First-principles data

According to PBEsol, hexagonal AgAl3 in P63/mmc has an electronic DOS in a window of about ±0.2 eV centered on the Fermi energy of 0.432 states/eV per atom.
At the optB88-vdW level, orthorhombic Co3Ni5 in Pmm2 shows an electronic DOS in a window of about ±0.2 eV centered on the Fermi energy of 1.286 states/eV per atom, a spin polarisation of the electronic states near the Fermi level of -75.04 % and a maximum local spin moment of 1.660 μB.
At the LDA level, anti-CdI2-type Ti2O in P-3m1 shows an electronic DOS in a window of about ±0.2 eV centered on the Fermi energy of 0.358 states/eV per atom and a Fermi velocity averaged over the Fermi surface of 3.839 10⁵ m/s.
According to r²SCAN, CrB-type niobium monoboride ((001) in-plane biaxial strain of +1.5%) has an electronic DOS in a window of about ±0.2 eV centered on the Fermi energy of 0.244 states/eV per atom, a Fermi velocity averaged over the Fermi surface of 5.901 10⁵ m/s, an energy difference ΔE with respect to the unstrained lattice of 8.804 meV per atom and an average in-plane stress (tensile positive) of 8.117 GPa.
According to PBEsol, cubic GeS3Sr in Pm-3m has an electronic DOS in a window of about ±0.2 eV centered on the Fermi energy of 0.456 states/eV per atom, a shear modulus (VRH average) of 31.84 GPa, a modulus of elasticity (Hill average) of 82.71 GPa, an elastic stiffness coefficient c11 of 125.6 GPa, an elastic stiffness coefficient c12 of 39.98 GPa and an elastic stiffness coefficient c44 of 26.07 GPa.
At the rSCAN level, hexagonal Cu5Ta in P-62m shows an electronic DOS in a window of about ±0.2 eV centered on the Fermi energy of 0.399 states/eV per atom.
According to vdW-DF-C09, tetragonal CdPbTe2 in P4/mmm has an electronic DOS in a window of about ±0.2 eV centered on the Fermi energy of 0.355 states/eV per atom.
According to vdW-DF-C09, rhombohedral Ga4Pd2Sc in R-3m (ε = +2% along [11-20], all other strain components zero) has an electronic DOS in a window of about ±0.2 eV centered on the Fermi energy of 0.365 states/eV per atom.
According to PBEsol, rhombohedral C3Mo2NTi2 in R-3m (keeping the Ti2Cr2C3N lattice) has an electronic DOS in a window of about ±0.2 eV centered on the Fermi energy of 0.298 states/eV per atom.
At the HSE12s level, orthorhombic AgAl2Ni6 in Fmmm (keeping the Pd6AgAl2 lattice) shows an electronic DOS in a window of about ±0.2 eV centered on the Fermi energy of 0.517 states/eV per atom.
According to WC, tetragonal Hf5Ru3 in P4/mmm (keeping the Ti5Ru3 lattice) has an electronic DOS in a window of about ±0.2 eV centered on the Fermi energy of 0.554 states/eV per atom.
According to GAM, orthorhombic CaKO6Ta2 in Cmmm has an electronic DOS in a window of about ±0.2 eV centered on the Fermi energy of 0.189 states/eV per atom.
According to r²SCAN, orthorhombic Nb5Ru in Cmmm (+3% shear, axes [001] and [100]) has an electronic DOS in a window of about ±0.2 eV centered on the Fermi energy of 0.743 states/eV per atom, an energy difference ΔE with respect to the unstrained lattice of 2.236 meV per atom and a τ_shear of 1.275 GPa.
According to rSCAN, orthorhombic IrO4Ru in Cmmm has an electronic DOS in a window of about ±0.2 eV centered on the Fermi energy of 0.439 states/eV per atom.
At the PBEsol level, trigonal F6Li2Nb in P-31m shows an electronic DOS in a window of about ±0.2 eV centered on the Fermi energy of 1.499 states/eV per atom, a shear modulus (VRH average) of 33.62 GPa, a modulus of elasticity (Hill average) of 85.00 GPa, an elastic stiffness coefficient c11 of 94.55 GPa, an elastic stiffness coefficient c12 of 34.11 GPa and an elastic stiffness coefficient c13 of 44.44 GPa.
According to WC, tetragonal HfHgZr4 in P4/mmm has an electronic DOS in a window of about ±0.2 eV centered on the Fermi energy of 1.071 states/eV per atom.
According to r²SCAN, trigonal BInSb2 in P3m1 has an electronic DOS in a window of about ±0.2 eV centered on the Fermi energy of 0.280 states/eV per atom.
According to LDA+SOC, tetragonal Au2Ni3Zn3 in P-4m2 ([001] axis strained uniaxially by +0.75%) has an electronic DOS in a window of about ±0.2 eV centered on the Fermi energy of 0.430 states/eV per atom.
According to r²SCAN, orthorhombic La2Ni3Pd4 in Fmmm has an electronic DOS in a window of about ±0.2 eV centered on the Fermi energy of 0.717 states/eV per atom.
At the TM level, tetragonal SSiU in P4/nmm shows an electronic DOS in a window of about ±0.2 eV centered on the Fermi energy of 1.184 states/eV per atom, a spin polarisation of the electronic states near the Fermi level of 70.35 % and a maximum local spin moment of 1.690 μB.
According to HSE12, tetragonal Al3Cu2Pd in P4/mmm ((001) in-plane biaxial strain of -0.8%) has an electronic DOS in a window of about ±0.2 eV centered on the Fermi energy of 0.147 states/eV per atom.
According to r²SCAN+D3(BJ), h-ditungsten trinitride (pressure: 6 GPa) has an electronic DOS in a window of about ±0.2 eV centered on the Fermi energy of 0.345 states/eV per atom.
At the PBEsol level, tetragonal CuNi2Ru3 in P4mm ((001) in-plane biaxial strain of -2.25%) shows an electronic DOS in a window of about ±0.2 eV centered on the Fermi energy of 1.193 states/eV per atom, an energy difference ΔE with respect to the unstrained lattice of 12.18 meV per atom and an average in-plane stress (tensile positive) of -7.696 GPa.
According to LDA, tetragonal B2FeW2 in P4/mbm has an electronic DOS in a window of about ±0.2 eV centered on the Fermi energy of 0.568 states/eV per atom, a spin polarisation of the electronic states near the Fermi level of -48.17 % and a maximum local spin moment of 1.280 μB.
At the r²SCAN level, orthorhombic GeSiTi in Fdd2 (ε = +3% along [100], all other strain components zero) shows an electronic DOS in a window of about ±0.2 eV centered on the Fermi energy of 0.335 states/eV per atom and a uniaxial stress (+ tensile, − compressive) of 7.482 GPa.
At the r²SCAN level, Sc2ZnCoGa4 in Amm2 shows an electronic DOS in a window of about ±0.2 eV centered on the Fermi energy of 0.364 states/eV per atom.
According to LDA+SOC, monoclinic CoCu5Pt4 in C2/m has an electronic DOS in a window of about ±0.2 eV centered on the Fermi energy of 0.947 states/eV per atom, a maximum local spin moment of 1.762 μB and a largest orbital moment magnitude on any atom of 0.054 μB.
At the HSE06 level, orthorhombic AgCoCu2 in Pmm2 shows an electronic DOS in a window of about ±0.2 eV centered on the Fermi energy of 0.296 states/eV per atom, a spin polarisation of the electronic states near the Fermi level of -28.34 % and a maximum local spin moment of 2.201 μB.
At the PBEsol level, monoclinic Au6Fe2Li in C2/m (keeping the Fe2Au6Cu lattice) shows an electronic DOS in a window of about ±0.2 eV centered on the Fermi energy of 0.828 states/eV per atom, a spin polarisation of the electronic states near the Fermi level of -67.39 % and a maximum local spin moment of 3.063 μB.
At the PBEsol level, 1T-niobium disulphide (pressure: 0.5 GPa) shows an electronic DOS in a window of about ±0.2 eV centered on the Fermi energy of 0.606 states/eV per atom and a Fermi velocity averaged over the Fermi surface of 4.443 10⁵ m/s.
At the PBEsol+SOC level, cubic Co2Pu in Fd-3m (remark: doubtful) shows an electronic DOS in a window of about ±0.2 eV centered on the Fermi energy of 3.187 states/eV per atom and a maximum local spin moment of 0.014 μB.
According to revTPSS, cubic Co4CuTi in F-43m (remark: doubtful) has an electronic DOS in a window of about ±0.2 eV centered on the Fermi energy of 1.165 states/eV per atom, a spin polarisation of the electronic states near the Fermi level of -66.36 % and a maximum local spin moment of 1.381 μB.